Formula	Symmetry	Method	Remark	ΔH_mix relative to Zr2N (Pnnm) and Ti2N (Pnnm) [meV per atom]
ZrTiN	Cmmm	rSCAN	doubtful: it includes the strain energy of another functional's geometry	31.34